First-principles data

[DFT-r2SCAN] RuO(PO₄) (space group C2/c), T = 300 K: κ_lat = 10 W m-1 K-1, k_L (no isotope scattering) = 10 W m-1 K-1, phonon thermal conductivity κ_ph in grains of size 100 nm = 6.9 W m-1 K-1, phonon thermal diffusivity D_ph = 4.5 mm²/s, constant-volume heat capacity = 2.33 MJ/(m³ K), anharmonic phonon linewidth as a percentage of phonon frequency (weighted by heat capacity) = 1.6